rev-vdW-DF2 gives HfSn2S6 (space group P-31m, trigonal) a formation energy of -0.85 eV/atom.